First-principles data

amorphous Al<sub>2</sub>O<sub>3</sub> with 7.2 OH/nm², WCl5 adsorbed on a full inhibitor layer of acetic acid (bound by AcOH + OH* → C2H3O2* + H2O; 5.4 per nm²), surface cell area 1.11 nm²; r2SCAN+rVV10 (remark: not checked against measurements; one patch of a glass that a learned potential made; the reference layer relaxed to a lower form; the slab has a lower form); molecular adsorption energy (negative if bound) -1.46 eV
amorphous Si<sub>3</sub>N<sub>4</sub> film surface with NH<sub>2</sub> and NH site densities of 4.3 and 4.3 nm⁻², respectively, bis(cyclopentadienyl)ruthenium adsorbed on a full inhibitor layer of acetic acid (bound by AcOH + NH2* → C2H3O2* + NH3; 4.3 per nm²), surface cell area 1.16 nm²; optB88-vdW//r2SCAN+rVV10 (remark: not checked against measurements; one patch of a glass that a learned potential made; the slab has a lower form); molecular adsorption energy (negative if bound) -0.94 eV
bare Ru(0001), bis(ethylcyclopentadienyl)ruthenium adsorbed on a full inhibitor layer of aniline (bound by aniline → C6H6N* + ½ H2; 1.9 per nm²), less one molecule per cell,, 1.57 nm² cell; optB88-vdW//r2SCAN+rVV10 (remark: not checked against measurements); molecular adsorption energy (negative if bound) -1.64 eV
W(110) (clean surface), tricarbonyl(trimethylenemethane)ruthenium adsorbed on a full inhibitor layer of butylphosphonic acid (bound by BuPO3H2 → PC4H10O3* + ½ H2; 5.4 per nm²), less one molecule per cell,, surface cell area 1.48 nm²; r2SCAN+rVV10 (remark: not checked against measurements; the reference layer relaxed to a lower form); molecular adsorption energy (negative if bound) -0.48 eV
amorphous SiO<sub>2</sub> with 4.1 OH/nm², tetrakis(dimethylamido)hafnium adsorbed on a full inhibitor layer of butylphosphonic acid (bound by BuPO3H2 + OH* → PC4H10O3* + H2O; 3.4 per nm²), surface cell area 1.45 nm²; rev-vdW-DF2//r2SCAN+rVV10 (remark: not checked against measurements; one patch of a glass that a learned potential made; the slab has a lower form); molecular adsorption energy (negative if bound) -0.71 eV
clean TiN(100) surface, tricarbonyl(1,3-cyclohexadiene)ruthenium adsorbed on a full inhibitor layer of acetic acid (bound by AcOH → C2H3O2* + ½ H2; 5.6 per nm²), less one molecule per cell,, surface cell area 1.78 nm²; r2SCAN+rVV10 (remark: not checked against measurements); molecular adsorption energy (negative if bound) -1.25 eV
amorphous HfO<sub>2</sub> surface of 6.7 OH/nm² carrying the O-MoO<sub>2</sub>Cl* product of the MoO<sub>2</sub>Cl<sub>2</sub> step O-H* + MoO<sub>2</sub>Cl<sub>2</sub> → O-MoO<sub>2</sub>Cl* + HCl, H2 adsorbed, surface cell area 1.19 nm²; rev-vdW-DF2//r2SCAN+rVV10 (remark: not checked against measurements; one patch of a glass that a learned potential made); molecular adsorption energy (negative if bound) -0.09 eV
Cu<sub>2</sub>O(100) with 5.6 bridging OH per 100 Å² (model for the native oxide on copper), H2 adsorbed on a full inhibitor layer of bis(dimethylamino)dimethylsilane (bound by SiMe2(NMe2)2 + H* → SiC4H12N* + C2H7N; 1.4 per nm²), surface cell area 1.43 nm²; optB88-vdW//r2SCAN+rVV10 (remark: r2SCAN+rVV10 missed its lab check on layers' densities and losses); molecular adsorption energy (negative if bound) -0.04 eV